Compound, Space group, System, lab value, Functional, Remark, Result
SrThCl6, R-3, +1.5% shear strain between [11-20] and [0001], -, RS-DDH, "doubtful: the k-points may have missed a band edge, or a crossing of bands", computed smallest direct gap 8.287 eV
TiVC2, P-6m2, -, -, LDA, -, heat of formation -0.48 eV/atom
hafnon (hafnium(IV) silicate), -, +3% biaxial strain in the (001) plane, unstrained HfSiO4 (amorphous): band gap = 6.0 eV, SCAN0, -, computed bandgap 7.95 eV
BaMg2S3, P-3m1, -, -, optB88-vdW, -, electron effective mass 0.50 m₀
TiNb2Cr, P4/mmm, on the lattice of TiV2Cr, -, PBEsol, without LO-TO splitting, maximum zone-center phonon frequency (no LO-TO splitting) 338 cm^-1
CdSn3S4, P4/mmm, on the lattice of CdSn3Se4, -, r2SCAN, -, wavenumber of the lowest-lying optical phonon at the Brillouin zone centre (negative if imaginary) -154.2 cm^-1
silicon(IV) fluoride, I-43m, at 6 GPa, -, HSE06+D3, without LO-TO splitting, maximum zone-center phonon frequency (no LO-TO splitting) 992 cm^-1
Ba2BiTaO6, R-3, "+2% biaxial strain in the (10-10) plane, other dimensions held", -, PBEsol, without LO-TO splitting, maximum zone-center phonon frequency (no LO-TO splitting) 728 cm^-1
LaGd2Al3Te6, P1, -, -, MACE-MPA-0 (machine-learned potential), -, volume per atom 28.3 A^3/atom
Pd2In3, P-3m1, +2.4% uniaxial strain along [0001], "unstrained Pd2In3 (D5_13 type, P-3m1): a = 4.53, c = 5.5 Å", r2SCAN, "doubtful: the k-mesh, or the interpolation on it, may be too coarse", a-axis lattice constant 4.515 Å; c 5.708 Å; min. In–1NN distance 2.748 Å
TiRu3B, Pm-3m, -, -, r2SCAN, -, density 9.180 g/cc; mean NN distance 2.182 Å; a-axis lattice constant 4.030 Å; mean distance between the titanium site and the 12 closest atoms 2.850 Å
InGaAl6N8, P3m1, -, -, r2SCAN+SOC, -, volume per atom 11.1 A^3/atom
Y2HfN3, I4/mmm, -, -, MACE-MPA-0 (machine-learned potential), -, bulk modulus B 181 GPa
Sc4IrAu, P4/mmm, -, -, HSE06, -, volume per atom 20.6 A^3/atom
Mg4ZnS2Te3, Imm2, -, -, PBEsol, -, bulk modulus B 46 GPa
InGa4Al3N8, R3m, -, -, PET-OMat-S (machine-learned potential), -, bulk modulus B 166 GPa